Simulation summary

Q: What does DFT-PBEsol give for the (010) face of Pt₅Ta (C2/m) (7.8 Å thick)?
A: The work function Φ is 5.29 eV.

Task: estimate the DFT-PBEsol result for the (100) face of ordered ZnS₀.₄Se₀.₂Te₀.₄ (I4̄m2) (8.1 Å thick).
Answer: electron affinity 3.72 eV

Task: estimate the DFT-r2SCAN result for the (112̄0) face of ordered AlP₀.₂As₀.₂Sb₀.₆ (R3m) (4.2 Å thick).
Answer: ionization potential (IP) 5.66 eV

Q: What does vdW-DF3-opt2 give for ordered TiVGe₀.₅Si₀.₅ (P4mm)?
A: The near-Fermi-level density of states (DOS, window half-width ≈ 0.4 eV) is 0.600 states/eV per atom.